{"compound": "Ru₂TiSn", "space_group": "No. 194", "method": "Boltzmann equation in r2SCAN+rVV10", "remark": "without scattering by electrons; metallic, and in good metals electrons carry most of the heat; the lattice part leaves out scattering by electrons, so may be too high", "ratio of the best direction's lattice thermal conductivity to the worst's at 300 K by the Boltzmann equation in r2SCAN": 1.18, "lattice thermal conductivity in its worst direction at 300 K by the Boltzmann equation in r2SCAN [W/(m K)]": 3.58, "mean lattice thermal conductivity in r2SCAN with dispersion forces at 300 K [W/(m K)]": 4}
{"compound": "Be₉Sb₂SiTe₈", "space_group": "No. 115", "method": "Boltzmann equation in r2SCAN+rVV10", "ratio of the best direction's lattice thermal conductivity to the worst's at 300 K by the Boltzmann equation in r2SCAN": 1.28, "lattice thermal conductivity in its worst direction at 300 K by the Boltzmann equation in r2SCAN [W/(m K)]": 35.13, "mean width of the phonons, as a share of their frequency, at 300 K by the Boltzmann equation in r2SCAN [%]": 0.21, "mean lattice thermal conductivity in r2SCAN with dispersion forces at 300 K [W/(m K)]": 41.6}